First-principles data

## amorphous W58B37Ta5
r²SCAN results
remark: a learned potential made the glass
density: 15.84 g/cm³
mean coordination: 11.5
mean bond length: 2.612 Å
formation energy: 0.0134 eV/atom

## amorphous silicon-tellurium (31 at.% Si and 69 at.% Te)
r2SCAN+rVV10 results
remark: a learned potential made the glass
density: 4.454 g/cm³
Young's modulus: 16.8 GPa
mean coordination: 2.67
mean bond length: 2.559 Å
formation energy: 0.0236 eV/atom